First-principles data

| Crystal | Symmetry | System | Functional | Remark | Result |
|---|---|---|---|---|---|
| Cs$_2$Cu$_3$ZrF$_{12}$ | #166 | - | LDA | doubtful: it includes the strain energy of another functional's geometry | ΔE$_f$ -2.57 eV per atom |
| Hf$_2$ZrNbO$_8$ | #25 | biaxially strained by +0.8% in the (001) plane | LDA | - | calculated bandgap 0.00 eV |